| formula | symmetry | system | functional | cell volume per atom [Å^3/atom] |
|---|---|---|---|---|
| Bi3Te2Se | P3m1 | -0.5% biaxial strain in the (0001) plane | GFN1-xTB (tight binding) | 29 |